## CaLaNO in R3m, #160
SCAN+rVV10 results
remark: doubtful
hole eff. mass (directional harmonic avg.): 7.052 m_0

## Ba<sub>3</sub>Ga<sub>4</sub>O<sub>9</sub> in R-3m, #166
SCAN+rVV10 results
remark: doubtful
hole eff. mass (directional harmonic avg.): 1.512 m_0

## Cd<sub>2</sub>Mg<sub>2</sub>STe<sub>3</sub> in P3m1, #156
r2SCAN+SOC results
hole eff. mass (directional harmonic avg.): 0.307 m_0

## InAl<sub>5</sub>N<sub>4</sub>As<sub>2</sub> in R3, #146
mBJ results
hole eff. mass (directional harmonic avg.): 0.690 m_0

## NaIrSe<sub>2</sub> in R-3m, #166
WC results
hole eff. mass (directional harmonic avg.): 0.957 m_0

## Ga2Al2P3Sb in Cm
TASK results
hole eff. mass (directional harmonic avg.): 0.269 m_0

## SrAg2S2 in I41/amd
M11-L results
remark: doubtful
hole eff. mass (directional harmonic avg.): 0.708 m_0

## K<sub>2</sub>GeF<sub>2</sub>Cl<sub>4</sub> in I4/mmm, #139
LDA results
remark: doubtful
hole eff. mass (directional harmonic avg.): 1.262 m_0

## CaMg<sub>2</sub>Se<sub>2</sub>S in Imm2, #44
LDA results
hole eff. mass (directional harmonic avg.): 0.412 m_0

## BeHgGeS<sub>4</sub> in I-4, #82
LDA results
remark: doubtful
hole eff. mass (directional harmonic avg.): 0.400 m_0

## PoCl in C2/m, #12
rVV10 results
remark: doubtful: the gap is so narrow that the bands may be inverted
hole eff. mass (directional harmonic avg.): 0.820 m_0

## Rb<sub>2</sub>PbZnF<sub>6</sub> in Fm-3m, #225
BEEF-vdW results
hole eff. mass (directional harmonic avg.): 0.980 m_0

## Pb<sub>2</sub>CdSSe<sub>2</sub> in Imm2, #44
r²SCAN results
remark: doubtful
hole eff. mass (directional harmonic avg.): 0.305 m_0

## MgCdHf<sub>2</sub>O<sub>6</sub> in Amm2, #38
BEEF-vdW results
hole eff. mass (directional harmonic avg.): 0.902 m_0
maximum zone-centre phonon frequency ω<sub>max</sub> of the modelled cell: 674.4 1/cm

## Cs2RbInF6 in R-3, No. 148
vdW-DF results
remark: doubtful
hole eff. mass (directional harmonic avg.): 6.329 m_0

## Li<sub>2</sub>Ba<sub>2</sub>BiAs in P-6m2, #187
r²SCAN results
hole eff. mass (directional harmonic avg.): 0.271 m_0

## HgAl<sub>2</sub>Se<sub>2</sub> in R-3m, #166
r²SCAN results
hole eff. mass (directional harmonic avg.): 0.633 m_0

## Mg<sub>2</sub>Cd<sub>4</sub>Se<sub>5</sub>Te in P3m1, #156
r²SCAN results
hole eff. mass (directional harmonic avg.): 0.376 m_0

## Cs<sub>2</sub>PdClBr<sub>3</sub> in Amm2, #38
BLYP results
remark: doubtful
hole eff. mass (directional harmonic avg.): 4.787 m_0

## LiHfPtGa in F-43m, #216
GGA-PBEsol results
hole eff. mass (directional harmonic avg.): 0.630 m_0
VRH shear modulus G: 73.73 GPa
Young's modulus E in the Hill approximation: 190.1 GPa
elastic constant C<sub>11</sub>: 202.7 GPa
elastic constant C<sub>12</sub>: 124.0 GPa

## SrCdOSe in P6<sub>3</sub>mc, #186
MS1 results
hole eff. mass (directional harmonic avg.): 0.431 m_0

## MgGePN in I2<sub>1</sub>2<sub>1</sub>2<sub>1</sub>, #24
GGA-PBEsol results
hole eff. mass (directional harmonic avg.): 0.383 m_0
VRH shear modulus G: 43.18 GPa
Young's modulus E in the Hill approximation: 111.5 GPa
maximum zone-centre phonon frequency ω<sub>max</sub> of the modelled cell: 590.5 1/cm
alloy formation enthalpy from the I-42d parent compounds MgGeP<sub>2</sub> and MgGeN<sub>2</sub>: 186.3 meV atom⁻¹
Poisson's ratio ν<sub>H</sub> in the Hill approximation: 0.291

## Ba<sub>3</sub>Ca<sub>3</sub>Se<sub>5</sub>S in Cm, #8
GGA-PBEsol results
hole eff. mass (directional harmonic avg.): 0.447 m_0
VRH shear modulus G: 27.13 GPa
Young's modulus E in the Hill approximation: 68.08 GPa
maximum zone-centre phonon frequency ω<sub>max</sub> of the modelled cell: 211.6 1/cm
alloy formation enthalpy from the R-3m parent compounds BaCaS<sub>2</sub> and BaCaSe<sub>2</sub>: 3.608 meV atom⁻¹
Poisson's ratio ν<sub>H</sub> in the Hill approximation: 0.255

## Cs<sub>2</sub>K<sub>3</sub>NaH<sub>4</sub>Br<sub>2</sub> in Amm2, #38
GGA-PBEsol results
remark: doubtful
hole eff. mass (directional harmonic avg.): 2.187 m_0

## Mg<sub>4</sub>AlNbO<sub>8</sub> in F-43m, #216
GGA-PBEsol results
hole eff. mass (directional harmonic avg.): 1.735 m_0
VRH shear modulus G: 82.30 GPa
Young's modulus E in the Hill approximation: 210.4 GPa
elastic constant C<sub>11</sub>: 245.3 GPa
elastic constant C<sub>12</sub>: 115.0 GPa

## chalcopyrite LiGaSe<sub>2</sub>
mBEEF results
hole eff. mass (directional harmonic avg.): 0.539 m_0

## KLu<sub>2</sub>NbO<sub>6</sub> in C2/m, #12
r²SCAN results
remark: doubtful
hole eff. mass (directional harmonic avg.): 1.966 m_0

## Sc<sub>4</sub>InAl<sub>3</sub>N<sub>8</sub> in R3m, #160
r²SCAN results
hole eff. mass (directional harmonic avg.): 0.606 m_0

## AgAlSiO4 in I-4
r²SCAN results
remark: doubtful
hole eff. mass (directional harmonic avg.): 2.914 m_0

## SnSi5Ge4 in Imm2
HSE06 results
hole eff. mass (directional harmonic avg.): 0.170 m_0
alloy formation enthalpy from the Imm2 parent compounds SnGe<sub>9</sub> and SnSi<sub>9</sub>: 23.01 meV atom⁻¹

## Na<sub>4</sub>Sn<sub>2</sub>Se<sub>3</sub>STe<sub>2</sub> in P1, #1
GGA-PBEsol results
remark: doubtful
hole eff. mass (directional harmonic avg.): 0.607 m_0

## Na<sub>2</sub>CuBi in Cmcm, #63
r²SCAN results
hole eff. mass (directional harmonic avg.): 0.404 m_0
VRH shear modulus G: 14.30 GPa
Young's modulus E in the Hill approximation: 36.11 GPa
Poisson's ratio ν<sub>H</sub> in the Hill approximation: 0.262
longitudinal sound speed in the polycrystalline material: 2.929 km/s